Simulation summary

compound & symmetry & method & film k at 248 nm & 248 nm refractive index (RI) of the film \\
\hline
Sn$_2$Te$_3$ & R$\bar{3}$m, no. 166 & r²SCAN+rVV10, with independent particles & 2.40 & 1.07 \\
PdSn & P6$_3$/mmc, no. 194 & r²SCAN, with independent particles & 2.04 & 1.50 \\